Simulation summary

## lone Os atom on otherwise adsorbate-free θ-TaN(0001) with Ta as the outermost layer
RPBE results
remark: the same calculation in r2SCAN+rVV10 missed its lab check on barriers
lowest hopping diffusion barrier: 0.488 eV